compound & symmetry & system & theory & remark & result \\
\hline
OH-terminated amorphous SiO$_2$ (4.1 OH nm⁻²) & - & reaction O-H* + ZrCl4 → O-ZrCl3* + HCl at a full inhibitor layer of (dimethylamino)trimethylsilane (bound by SiMe3(NMe2) + H* → SiC3H9* + C2H7N; 2.8 per nm²), less one molecule per cell,, surface cell area 1.45 nm², p = 10 Pa & transition-state theory on HSE06-D3(BJ)//r2SCAN+rVV10 & not checked against measurements; one patch of a glass that a learned potential made; the slab has a lower form; with estimated vibrations & Arrhenius activation energy at 250 °C, relative to the adsorbed state 0.70 eV; log10 of the forward rate constant from the adsorbed state (s⁻¹) at 250 °C 6.4; base-10 logarithm of the reverse rate coefficient in s⁻¹ at 250 °C 10.7; E$_A$ (Arrhenius) for volatile product desorption at 250 °C 0.35 eV; log10 of the desorption rate constant of the gaseous product in s⁻¹ at 250 °C 12.2; log10 γ (γ = reaction probability per collision) at 250 °C -1.4 \\
ZrCl$_4$ adsorbed at the fluorinated (-111) face of monoclinic HfO$_2$, 18.3 F per square nanometre & - & adsorbed without dissociation, 0.76/nm² & ωB97M-V//r2SCAN+rVV10 & not checked against measurements; partly dissociated, with a bond stretched by over 18%; the surface is metastable, as it has a lower form & adsorbate binding energy E$_b$ (more negative = stronger binding) -1.06 eV \\
gas-phase dissociative ionization e⁻ + AsH2(OEt) → AsH2⁺ + OEt + 2 e⁻ & - & - & r2SCAN-D4//ωB97X-D3(BJ) & not checked against measurements; a structure keeps a stray imaginary mode & reaction threshold energy from thermochemistry at 0 K 12.25 eV \\
indium gallium oxide (amorphous, 3 In per 1 Ga) & - & O atom (bonded to 4 In; 2.55 Å from the defect) at an O vacancy holding one H (charge +1; as H on metal; the missing O was bonded to 4 In; nearest metals In at 2.0 Å, In at 2.4 Å, In at 2.5 Å, In at 2.6 Å and In at 3.2 Å) & LAK on r2SCAN geometries & such values missed their lab check; a learned potential made the glass & ¹⁷O C_Q 3.31 MHz \\
amorphous multicomponent oxide with In, Ga and Zn cations in a mole ratio of 1:1:2 & - & Ga atom (bonded to 4 O; 2.59 Å from the defect) at interstitial H (charge -1; as H on metal; nearest metals Ga at 1.6 Å, Zn at 2.1 Å, Ga at 2.6 Å, Zn at 2.7 Å and Ga at 3.1 Å) & DFT-r2SCAN & such values missed their lab check; a learned potential made the glass; usually not the lowest form at this charge & ⁷¹Ga quadrupolar coupling constant C_Q 25.6 MHz; η (EFG) 0.73 \\
polar orthorhombic (Pca21) HfO2 with Mn on 3.12% of the cation sites and compensating vacancies on 1.56% of the O sites & - & stress-free, one quasi-random Hf31MnO63 cell, uniform polarization reversal with the polar and spacer layers swapping roles & DFT-PBEsol & not checked against measurements & ΔE between final and initial polarization states, E$_{final}$ − E$_{initial}$, with dopants kept on their original sites 16.7 meV per formula unit; c-axis spontaneous polarization, half the polarization change on switching 51.6 μC/cm² \\
InGaZnO$_4$ (amorphous, low density, 4.75 g/cm³) & - & In atom (bonded to 5 O; to 4 O without the defect; 3.38 Å from the defect) at interstitial H (charge +1; as a hydroxyl; nearest metals Ga at 2.3 Å, Ga at 2.6 Å, In at 2.7 Å, Ga at 2.9 Å and Ga at 3.1 Å) & HSE06 on r2SCAN geometries & such values missed their lab check, which had only other elements; a learned potential made the glass; includes a lasting rearrangement of the glass & C_Q(¹¹⁵In) -167 MHz \\
H-passivated Si(001)-(2×1) with one C atom immediately below the reaction site & - & reaction H* + H* → H2(g) (recombinative desorption) at neighbouring atoms of two dimers in one row (Si-H and Si-H), surface supercell of 2.36 nm² & rev-vdW-DF2//r2SCAN+rVV10 & not checked against measurements & ΔE$_{rxn}$ (separated products) 2.28 eV; reaction energy with products still adsorbed 2.20 eV; desorption energy of the gaseous product 0.08 eV \\
tetragonal ZrO$_2$:Sc,V (P42/nmc, 3.12% Sc and 3.12% V relative to all cations) & - & fully relaxed, single Zr$_{30}$ScVO$_{64}$ SQS & r2SCAN+rVV10 & not checked against measurements & K$_{VRH}$ 190 GPa; shear modulus G (VRH) 67 GPa \\
alpha-Al$_2$O$_3$ & R-3c & C atom occupying an Al lattice site (C$_{\mathrm{Al}}$), charge +3, spin 1, about C1 symmetry, nucleus: Al with 6 O at 1.83 to 1.99 Å, 1.85 Å from the atom with the most spin & DD-PBE0 on HSE06 geometries & the isotropic part lacks core polarization & a$_{iso}$(²⁷Al) -14.7 MHz; axial part b of the aluminum-27 hyperfine interaction (A∥ = A$_{iso}$ + 2b) 0.66 MHz \\
hydroxylated m-ZrO$_2$(-111) with 4.5 bridging OH/nm² & - & reaction [C4H8O]H* + MoO2Cl2 → [C4H8O]MoOCl2(OH)* at a full inhibitor layer of butanal (bound by butanal + H* → C4H9O*; 3.0 per nm²), less one molecule per cell,, supercell area of 1.33 nm² & r2SCAN+rVV10 & - & Bader charge of the reacting H atom at the transition state 0.63 e; Bader charge of the reacting Mo atom at the transition state 2.60 e \\
SiBr$_2$Cl$_2$* → SiBrCl$_2$* + Br* on the Si-terminated tetragonal WSi$_2$(112) surface & - & - & harmonic transition-state theory on optB88-vdW//rev-vdW-DF2 & the same calculation in rev-vdW-DF2 missed its lab check on barriers & base-10 logarithm of the forward reaction rate constant in s⁻¹ at 200 °C 8.8; base-10 logarithm of the forward reaction rate constant in s⁻¹ at 300 °C 9.4; base-10 logarithm of the forward reaction rate constant in s⁻¹ at 400 °C 9.9; base-10 logarithm of the per-site reverse rate constant in s⁻¹ at 300 °C and unit coverages -5.0; log10 γ at 300 °C, γ = reaction probability per gas-surface collision -2.7 \\
gas-phase reaction Sn(vinyl)4 → Sn(vinyl)3 + vinyl & - & - & ωB97M-V//PBE0-D3(BJ) & not checked against measurements & bond dissociation enthalpy at 298 K 319.6 kJ mol⁻¹; ΔG (298 K, 1 bar) 268 kJ mol⁻¹; ΔG (500 K, 1 bar) 232 kJ mol⁻¹; ΔG (700 K, 1 bar) 195 kJ mol⁻¹ \\
indium zinc oxide (amorphous, 1 In per 2 Zn) & - & Zn atom (neighbours O at 1.85, 1.88 and 1.95 Å; nearest metal Zn at 2.90 Å; 2.43 Å from the defect) at an O vacancy (charge +2; the missing O was bonded to 2 In and 2 Zn; nearest metals In at 2.2 Å, Zn at 2.3 Å, Zn at 2.4 Å, In at 2.6 Å and Zn at 3.4 Å) & HSE06 on r2SCAN geometries & such values missed their lab check; a learned potential made the glass; includes a lasting rearrangement of the glass & ⁶⁷Zn NQCC (C_Q) 54.5 MHz; η (EFG) 0.49 \\
individual N atom on an uncovered GaN(10-10) substrate & - & - & rev-vdW-DF2 & not checked against measurements; the adatom is metastable, as it's lower once it enters or rearranges the surface & E$_{ad}$, free-atom reference (negative for exothermic adsorption) -2.851 eV \\
a shorted capacitor of polar (Pca21) Hf0.5Zr0.5O2 (001) between Mo(110) electrodes & - & 8 cation planes thick, ordered alloy, bcc Mo strained to fit the film, abrupt single-domain model, polarization counted from cubic fluorite, with 1/2 F added for each outermost cation at its top interface, polarized toward the top interface & TASK on r2SCAN+rVV10 geometries & not checked against measurements & through-thickness electric field in the film (positive along P, negative against it) 0.6 MV/cm \\